Computed values

* SnAg2BeTe4 (space group #82): PBEsol elastic stiffness constant C33 62.03 GPa, elastic stiffness constant C44 24.31 GPa, maximum zone-centre vibrational frequency of the computational cell 438.3 1/cm, Poisson's ratio (Voigt–Reuss–Hill average) 0.335, aggregate compressional wave velocity VP 3.484 km/s, isotropic aggregate VS 1.735 km/s